Calculated properties

AM05 gives copper substituting for nickel in NiRhP (P4/nmm, tetragonal) (1/8 substitution) (remark: doubtful) a density of states within about 0.4 eV of the Fermi level of 0.242 states/eV per atom.
mBEEF predicts that Pt substituting for Au in AuCu5Zn2 (Pbam) (1 in 4) has a density of states within about 0.4 eV of the Fermi level of 0.277 states/eV per atom.
vdW-DF2 predicts that zirconium substituting for calcium in NiRh4Ca2B4 (Fmmm, orthorhombic) (1/8 substitution) has a density of states within about 0.4 eV of the Fermi level of 0.258 states/eV per atom.
r²SCAN+D3(BJ) predicts that silicon substituting for carbon (site 1 of 2) in Ti2CN (P-1, triclinic) (1/6 substitution) has a density of states within about 0.4 eV of the Fermi level of 0.325 states/eV per atom.